Computed values

When MoCl5 adsorbed on a full inhibitor layer of CF3COOH (bound by CF3COOH + OH* → C2O2F3* + H2O; 3.4 per nm²), less one molecule per cell, on amorphous SiO2 with 4.1 OH/nm² (supercell area of 1.45 nm²) is calculated with transition-state theory on rev-vdW-DF2//r2SCAN+rVV10 (remark: not checked against measurements; one patch of a glass that a learned potential made; the slab has a lower form; with estimated vibrations), the log10 of the rate constant of molecular desorption in s⁻¹ (250 °C) is 12.3.